Computed values

PBEsol run on AgCu2Al4 (I4mm), (100) surface, 5.5 Å film (remark: doubtful: the cells may differ in a second way, such as a distortion that only some of them made, so their differences needn't come from the stated change) finished: mean distance to the nearest neighbour = 2.519 Å, distance between the film's outermost nuclei = 5.563 Å
r2SCAN run on Pd8AuSn2(110) (C2/m, #12), 7.8 Å thick layer finished: mean distance to the nearest neighbour = 2.656 Å, distance between the film's outermost nuclei = 7.330 Å, shortest distance between two atoms = 2.616 Å
HSE06 run on Ga3Al2P3Sb2 (Imm2), (100) surface, 6.1 Å film finished: mean distance to the nearest neighbour = 2.407 Å, distance between the film's outermost nuclei = 4.919 Å, shortest distance between two atoms = 2.326 Å
r2SCAN run on Hf3ZrC2N2 (R3m), (11-20) surface, 8.1 Å film finished: mean distance to the nearest neighbour = 2.188 Å, distance between the film's outermost nuclei = 6.486 Å, shortest distance between two atoms = 2.127 Å
HSE06 run on Cu2ZnBr4(101) (I-42m, #121), 14.9 Å thick layer finished: mean distance to the nearest neighbour = 2.420 Å, distance between the film's outermost nuclei = 14.15 Å, shortest distance between two atoms = 2.364 Å
r2SCAN run on CoNi2Ga3(110) (P4/mmm, #123), 8.0 Å thick layer finished: mean distance to the nearest neighbour = 2.424 Å, distance between the film's outermost nuclei = 6.317 Å, shortest distance between two atoms = 2.376 Å
PBEsol run on MgCo5Ga4(110) (P4/mmm, #123), 8.1 Å thick layer finished: mean distance to the nearest neighbour = 2.416 Å, distance between the film's outermost nuclei = 6.723 Å, shortest distance between two atoms = 2.308 Å
r2SCAN run on Au4Ag5In(100) (C2/m, #12), 14.5 Å thick layer finished: mean distance to the nearest neighbour = 2.848 Å, distance between the film's outermost nuclei = 13.05 Å, shortest distance between two atoms = 2.798 Å
PBEsol run on Zr2TiZn3, (101) surface slab, around 12 Å thick, {310} surface in the parent cubic setting, substitutional Cd on the outermost Zn sites finished: mean distance to the nearest neighbour = 2.771 Å, height between the outermost atoms = 12.15 Å, distance from a replaced site to the nearest atom of the rest of the film = 2.883 Å
PBEsol run on NbPdZn2, (110) surface slab, ~8 Å thick, indexed on the ordered crystal's axes, outermost Nb replaced by W finished: mean distance to the nearest neighbour = 2.606 Å, height between the outermost atoms = 6.234 Å, distance from a replaced site to the nearest atom of the rest of the film = 2.630 Å
r2SCAN run on HfTa4Si3 (I4/mcm), (101) surface, 6.8 Å film finished: mean distance to the nearest neighbour = 2.607 Å, distance between the film's outermost nuclei = 5.430 Å, shortest distance between two atoms = 2.539 Å
PBEsol run on Na2UO3(010) (C2/m, #12), 10.2 Å thick layer finished: mean distance to the nearest neighbour = 2.207 Å, distance between the film's outermost nuclei = 8.481 Å, shortest distance between two atoms = 1.936 Å